Calculated properties

r2SCAN molecular dynamics run on bare W(100), one impact of a neutral 8 eV He atom, incident along the normal, on a line that passes 1.41 Å from W at the top and 1.74 Å from W at the top, slab at 0 K (remark: not checked against measurements; the total energy wasn't well conserved; the error in the total energy is over a tenth of the energy lost; one trajectory, not a mean) finished: kinetic energy retained by the reflected helium = 7.50 eV, retained energy fraction of reflected He = 93.7 %